DFT results

Within transition-state theory on r²SCAN+rVV10 (no better than guessing on published processes), the initial uptake of Mo(CO)6 after the inhibitor CF3COOH (100 Pa; a layer with a one-molecule gap in each cell wherever it stays) on bare Mo(110) versus amorphous Si3N4 with 4.3 NH2 and 4.3 NH per nm² (precursor at 10 Pa) (remark: this method missed its lab check on sticking probabilities; first steps on ideal surfaces, not a film's selectivity; one patch of a glass that a learned potential made; the slab has a lower form; this approach missed its lab check on selectivity; uptake on Mo(110) is rough; uptake on Si3N4 may be too high) is found to have a log10 of the uptake selectivity for Mo(110) over Si3N4 (ratio of rates) at 150 °C of 6.9, a log10 of the uptake selectivity for Mo(110) over Si3N4 (ratio of rates) at 250 °C of 6.0 and a log10 of the uptake selectivity for Mo(110) over Si3N4 (ratio of rates) at 350 °C of 5.1.